DFT results

NaInSe2 [No. 166]
functional: a photodiode's simulation (drift-diffusion, with HSE06's gap and carriers and r2SCAN+rVV10's spectrum)
efficiency-bandwidth product: 0.00 GHz
quantum efficiency η at λ = 980 nm: 0.00 %

Ba2PbO3 [P-1]
functional: a photodiode's simulation (drift-diffusion, with HSE06's gap and AMSET on r2SCAN's bands)
efficiency-bandwidth product: 0.00 GHz
quantum efficiency η at λ = 355 nm: 0.00 %

SrP2 [No. 14]
functional: a photodiode's simulation (drift-diffusion, with HSE06's gap and carriers and r2SCAN+rVV10's spectrum)
efficiency-bandwidth product: 0.00 GHz

RhAsS [No. 198]
functional: a photodiode's simulation (drift-diffusion, with HSE06's gap and AMSET on r2SCAN's bands)
efficiency-bandwidth product: 0.00 GHz
quantum efficiency η at λ = 670 nm: 0.00 %